| formula | space group | method | result |
|---|---|---|---|
| Ca3Ga2Sn2 | Immm | r2SCAN | V_zz at the Ga nucleus -3.85 ×10²¹ V/m²; Ga-site field-gradient asymmetry parameter 0.17; unsigned quadrupole coupling constant (QCC) of Ga 15.9 MHz; highest zero-field quadrupole resonance frequency of the Ga nuclei 8.00 MHz; V_zz at the Sn nucleus -7.70 ×10²¹ V/m²; Sn-site field-gradient asymmetry parameter 0.58 |
| Ni12GaGe3 | P4/mmm | r2SCAN | V_zz at the Ga nucleus 0.03 ×10²¹ V/m² |
| CaIn2Ge | P4/mmm | r2SCAN | V_zz at the Ca nucleus 1.19 ×10²¹ V/m²; Ca-site field-gradient asymmetry parameter 0.00; unsigned quadrupole coupling constant (QCC) of Ca 1.17 MHz; highest zero-field quadrupole resonance frequency of the Ca nuclei 0.252 MHz; V_zz at the In nucleus -5.03 ×10²¹ V/m²; In-site field-gradient asymmetry parameter 0.52 |
| LiAmCl4 | I41/a | r2SCAN | V_zz at the Li nucleus 0.068 ×10²¹ V/m²; Li-site field-gradient asymmetry parameter 0.00; unsigned quadrupole coupling constant (QCC) of Li 0.066 MHz; highest zero-field quadrupole resonance frequency of the Li nuclei 0.033 MHz; V_zz at the Cl nucleus -6.09 ×10²¹ V/m²; Cl-site field-gradient asymmetry parameter 0.37 |
| Ni4As3SeS4 | R3 | r2SCAN | V_zz at the As nucleus 19.7 ×10²¹ V/m²; As-site field-gradient asymmetry parameter 0.24; unsigned quadrupole coupling constant (QCC) of As 148 MHz; highest zero-field quadrupole resonance frequency of the As nuclei 74.7 MHz; V_zz at the Se nucleus 37.2 ×10²¹ V/m²; Se-site field-gradient asymmetry parameter 0.06 |
| NbVS5 | P21/m | r²SCAN+rVV10 | V_zz at the Nb nucleus -2.66 ×10²¹ V/m²; Nb-site field-gradient asymmetry parameter 0.51; unsigned quadrupole coupling constant (QCC) of Nb 20.5 MHz; highest zero-field quadrupole resonance frequency of the Nb nuclei 3.35 MHz; V_zz at the V nucleus 1.50 ×10²¹ V/m²; V-site field-gradient asymmetry parameter 0.48 |
| Sb3Te | Pmm2 | r²SCAN+rVV10 | V_zz at the Te nucleus -6.79 ×10²¹ V/m²; Te-site field-gradient asymmetry parameter 0.77 |
| RbOsH2Cl8 | P-1 | r²SCAN+rVV10 | V_zz at the Rb nucleus 1.27 ×10²¹ V/m²; Rb-site field-gradient asymmetry parameter 0.84; unsigned quadrupole coupling constant (QCC) of Rb 4.11 MHz; highest zero-field quadrupole resonance frequency of the Rb nuclei 2.28 MHz; V_zz at the H nucleus 2.16 ×10²¹ V/m²; H-site field-gradient asymmetry parameter 0.01 |